Compound, Symmetry, Functional, Remark, Result
trigonal InSiO3, "P-31m, No. 162", HLE16, -, hole conductivity effective mass (directional harmonic mean) 1.253 m_e
Ca2AuO2Br, R-3m, DFT-r2SCAN, doubtful, hole conductivity effective mass (directional harmonic mean) 7.323 m_e
rhombohedral InAl4Sb5, "R3m, No. 160", DFT-r2SCAN, -, hole conductivity effective mass (directional harmonic mean) 0.203 m_e
rhombohedral RbSnP, "R3m, No. 160", mBJ, -, hole conductivity effective mass (directional harmonic mean) 0.587 m_e
La4Ga4O4Se3S5, Pm, DFT-r2SCAN, -, hole conductivity effective mass (directional harmonic mean) 2.044 m_e; highest zone-center phonon frequency of the computed cell 685.7 cm^-1; formation energy referenced to the Pbcm phases of LaGaOS2 and LaGaOSe2 8.041 meV atom⁻¹
SnGe5N8, F-43m, DFT (LDA), doubtful, hole conductivity effective mass (directional harmonic mean) 0.896 m_e
orthorhombic Mg4Bi6O13, "Amm2, No. 38", MS-PBEl, doubtful, hole conductivity effective mass (directional harmonic mean) 2.139 m_e
Cd6ZnS7, R3m, AM05, -, hole conductivity effective mass (directional harmonic mean) 0.345 m_e
monoclinic Rb2NaRhI5Br, "Cm, No. 8", DFT-r2SCAN, -, hole conductivity effective mass (directional harmonic mean) 1.246 m_e; highest zone-center phonon frequency of the computed cell 214.8 cm^-1; formation energy referenced to the P-3m1 phases of Rb2NaRhBr6 and Rb2NaRhI6 1.606 meV atom⁻¹
triclinic KNaI2Cl4, "P-1, No. 2", DFT-r2SCAN, doubtful, hole conductivity effective mass (directional harmonic mean) 1.918 m_e
Ag2ZrCl6, R-3, rVV10, doubtful, hole conductivity effective mass (directional harmonic mean) 2.097 m_e
tetragonal LiCuInAlSe4, "I-4, No. 82", HISS, -, hole conductivity effective mass (directional harmonic mean) 0.663 m_e; Voigt–Reuss–Hill shear modulus 22.82 GPa; modulus of elasticity (Hill average) 59.55 GPa; elastic constant C11 67.75 GPa; elastic constant C12 39.01 GPa; elastic constant C13 42.41 GPa
RbGaCl3, C2/m, DFT (LDA), -, hole conductivity effective mass (directional harmonic mean) 2.481 m_e
monoclinic ZrHf2S2Se4, "C2/m, No. 12", BEEF-vdW, -, hole conductivity effective mass (directional harmonic mean) 0.391 m_e
Cs4Na4PoTe3, I4mm, DFT-PBEsol, -, hole conductivity effective mass (directional harmonic mean) 0.820 m_e; Voigt–Reuss–Hill shear modulus 7.56 GPa; modulus of elasticity (Hill average) 19.57 GPa; highest zone-center phonon frequency of the computed cell 176.9 cm^-1; formation energy referenced to the P4/nmm phases of CsNaPo and CsNaTe 1.151 meV atom⁻¹; ν (Hill average) 0.294
rhombohedral Sc4Ga3N7, "R3m, No. 160", DFT-PBEsol, -, hole conductivity effective mass (directional harmonic mean) 0.646 m_e; Voigt–Reuss–Hill shear modulus 126.6 GPa; modulus of elasticity (Hill average) 318.1 GPa; elastic constant C11 427.5 GPa; elastic constant C12 129.8 GPa